[r²SCAN+rVV10] short-circuited WSi2(110)/wurtzite AlN(0001)/WSi2(110) capacitor, 8 cation planes thick, tetragonal WSi2 strained to fit the film, abrupt single-domain model, polarized from bottom to top, with one N moved from the film's outermost layer into the electrode at the bottom interface, one per 75 Å², neutral cell, planes counted from the interface that the polarization points away from (remark: not checked against measurements; an electrode reconstructed): change in band position relative to the Fermi level in cation plane 7 on introducing the defect = -0.04 eV, change in band position relative to the Fermi level in cation plane 8 on introducing the defect = -0.03 eV